Simulation summary

Q: What does a mean-field microkinetic model on rev-vdW-DF2 (worse than guessing on published processes) give for thermal ALD of TiAl on Al-terminated γ-TiAl(110) from TiI4, then Al(C2H5)3 (doses: 10 Pa for 2 s then 100 Pa for 10 s, with 5 s purges) (remark: this model missed its lab check; saturation is unsure, as dense layers rebuild the surface; no growth of TiAl, with solid TiC favoured; that may be false, as this functional puts deposition too far uphill; not yet steady)?
A: The net Al growth per cycle (100 °C) is 0.00 atoms/nm² and the net Ti growth per cycle (100 °C) is 0.00 atoms/nm².

Q: What does a mean-field microkinetic model on r2SCAN+rVV10//rev-vdW-DF2 (worse than guessing on published processes) give for thermal ABC-type ALD of IrAl (A = IrH(PF₃)₄, B = AlI₃, C = H₂) on Al/Ir-terminated IrAl(110) (doses: 10 Pa for 2 s then 100 Pa for 10 s then 100 Pa for 10 s, with 5 s purges) (remark: this model missed its lab check; growth from the precursor alone may be false; no growth of IrAl; that may be false, as this functional puts deposition too far uphill)?
A: The net Al growth per cycle (200 °C) is 0.00 atoms/nm², the net Ir growth per cycle (200 °C) is 0.00 atoms/nm², the net Al growth per cycle (300 °C) is 0.00 atoms/nm² and the net Ir growth per cycle (300 °C) is 0.00 atoms/nm².

Q: What does a mean-field microkinetic model on rev-vdW-DF2 (worse than guessing on published processes) give for thermal atomic layer deposition of Al₃Ta on the aluminum-terminated (110) surface of Al₃Ta from Ta(N(CH₃)₂)5, AlCl₃ and H₂ pulsed in that order (doses: 10 Pa for 2 s then 100 Pa for 10 s then 100 Pa for 10 s, with 5 s purges) (remark: this model missed its lab check; the model has no sink for the precursor's carbon, so any that stays limits growth; saturation is unsure, as dense layers rebuild the surface; no growth of Al3Ta, with solid TaC favoured; that may be false, as this functional puts deposition too far uphill)?
A: The net Al growth per cycle (100 °C) is 0.00 atoms/nm², the net Ta growth per cycle (100 °C) is 0.00 atoms/nm², the net Al growth per cycle (400 °C) is 0.00 atoms/nm² and the net Ta growth per cycle (400 °C) is 0.00 atoms/nm².

Task: estimate the a mean-field microkinetic model on r2SCAN+rVV10//rev-vdW-DF2 (worse than guessing on published processes) result for thermal ALD of CoAl on Al/Co-terminated CoAl(110) from Co(iPr-dad)2, then Al(C2H5)3 (doses: 10 Pa for 2 s then 100 Pa for 10 s, with 5 s purges, iPr-dad: 1,4-diisopropyl-1,4-diazabutadiene) (remark: this model missed its lab check; the model has no sink for the precursor's carbon, so any that stays limits growth; the slab's lower magnetic state isn't used; no growth of CoAl, with solid Al4C3 favoured; that may be false, as this functional puts deposition too far uphill; not yet steady).
Answer: net Al growth per cycle (200 °C) 0.065 atoms/nm² and net Co growth per cycle (200 °C) 0.00 atoms/nm²

Q: What does a mean-field microkinetic model on r2SCAN+rVV10//rev-vdW-DF2 (worse than guessing on published processes) give for thermal ALD of Al3Sc on Al/Sc-terminated Al3Sc(111) from Sc(Me-amd)Cp2, then Al(CH3)3, then H2 (doses: 10 Pa for 2 s then 100 Pa for 10 s then 100 Pa for 10 s, with 5 s purges, Me-amd: N,N'-dimethylacetamidinate) (remark: this model missed its lab check; the model has no sink for the precursor's carbon, so any that stays limits growth; saturation is unsure, as dense layers rebuild the surface; the cycles deposit an excess of the co-reactant's metal, with solid AlN favoured; the co-reactant alone keeps depositing its own metal)?
A: The net Al growth per cycle (300 °C) is 1.9 atoms/nm², the net Sc growth per cycle (300 °C) is 0.00 atoms/nm², the net Al growth per cycle (400 °C) is 72 atoms/nm² and the net Sc growth per cycle (400 °C) is 0.083 atoms/nm².

Q: What does a mean-field microkinetic model on rev-vdW-DF2 (worse than guessing on published processes) give for thermal ALD of CuAl2 on Al-terminated θ-CuAl2(001) from Cu(hfac)(vtms), then Al(CH3)2Cl, then H2 (doses: 10 Pa for 2 s then 100 Pa for 10 s then 100 Pa for 10 s, with 5 s purges, hfac: hexafluoroacetylacetonate, vtms: vinyltrimethylsilane, SiC5H12) (remark: this model missed its lab check; the model has no sink for the precursor's carbon, so any that stays limits growth; saturation is unsure, as dense layers rebuild the surface; no growth of CuAl2, with solid C favoured; that may be false, as this functional puts deposition too far uphill)?
A: The net Al growth per cycle (100 °C) is 0.00 atoms/nm², the net Cu growth per cycle (100 °C) is 0.00 atoms/nm², the net Al growth per cycle (200 °C) is 0.00 atoms/nm² and the net Cu growth per cycle (200 °C) is 0.00 atoms/nm².

Task: estimate the a mean-field microkinetic model on r2SCAN+rVV10//rev-vdW-DF2 (worse than guessing on published processes) result for thermal ALD of Al3Ti on Al-terminated Al3Ti(110) from Ti(N(CH3)2)4, then Al(N(CH3)2)3, then H2 (doses: 10 Pa for 2 s then 100 Pa for 10 s then 100 Pa for 10 s, with 5 s purges) (remark: this model missed its lab check; the model has no sink for the precursor's carbon, so any that stays limits growth; saturation is unsure, as dense layers rebuild the surface; no growth of Al3Ti, with solid AlN favoured; that may be false, as this functional puts deposition too far uphill; not yet steady).
Answer: net Al growth per cycle (200 °C) 0.0093 atoms/nm² and net Ti growth per cycle (200 °C) 0.00 atoms/nm²

Task: estimate the a mean-field microkinetic model on optB88-vdW//rev-vdW-DF2 (worse than guessing on published processes) result for thermal ABC-type ALD of RhAl (A = Rh(CH₂CHCH₂)(CO)₂, B = AlI₃, C = H₂) on Al/Rh-terminated RhAl(110) (doses: 10 Pa for 2 s then 100 Pa for 10 s then 100 Pa for 10 s, with 5 s purges) (remark: this model missed its lab check; the model has no sink for the precursor's carbon, so any that stays limits growth; self-limited growth).
Answer: net Al growth per cycle (200 °C) 5.8 atoms/nm², net Rh growth per cycle (200 °C) 5.8 atoms/nm², net Al growth per cycle (300 °C) 7.1 atoms/nm², net Rh growth per cycle (300 °C) 7.1 atoms/nm², net Al growth per cycle (400 °C) 5.4 atoms/nm² and net Rh growth per cycle (400 °C) 5.4 atoms/nm²

Task: estimate the a mean-field microkinetic model on r2SCAN+rVV10//rev-vdW-DF2 (worse than guessing on published processes) result for thermal ALD of RuAl on Al-terminated RuAl(100) from Ru(C6H6)(chd), then Al(N(CH3)2)3, then H2 (doses: 10 Pa for 2 s then 100 Pa for 10 s then 100 Pa for 10 s, with 5 s purges, chd: 1,3-cyclohexadiene) (remark: this model missed its lab check; growth from the precursor alone may be false; the model has no sink for the precursor's carbon, so any that stays limits growth; some by-products' volatility is assumed; no growth of RuAl, with solid C favoured; that may be false, as this functional puts deposition too far uphill; not yet steady).
Answer: net Al growth per cycle (200 °C) 0.047 atoms/nm² and net Ru growth per cycle (200 °C) 0.00 atoms/nm²

Q: What does a mean-field microkinetic model on rev-vdW-DF2 (worse than guessing on published processes) give for thermal ABC-type ALD of NiAl (A = NiCl₂, B = AlCl₃, C = H₂) on Al/Ni-terminated NiAl(110) (doses: 10 Pa for 2 s then 100 Pa for 10 s then 100 Pa for 10 s, with 5 s purges) (remark: this model missed its lab check; growth from the precursor alone may be false; self-limited growth, off the film's composition)?
A: The net Al growth per cycle (300 °C) is 0.00 atoms/nm², the net Ni growth per cycle (300 °C) is 4.5 atoms/nm², the net Al growth per cycle (400 °C) is 0.00 atoms/nm² and the net Ni growth per cycle (400 °C) is 5.4 atoms/nm².